First-principles data

With ωB97M-V//ωB97X-D3(BJ), we obtain for gaseous SnCpMe2 (name: (cyclopentadienyl)dimethyltin) (remark: not checked against measurements) an adiabatic electron affinity of 2.10 eV.
Calculations on gaseous MnCp(C2Me2)(CO) (name: (2-butyne)(carbonyl)(cyclopentadienyl)manganese) with ωB97M-V//ωB97X-D3(BJ) (remark: not checked against measurements; a ground state's spin is unsure; spin-contaminated) yield an adiabatic electron affinity of 0.67 eV and an anion vertical detachment energy of 1.43 eV.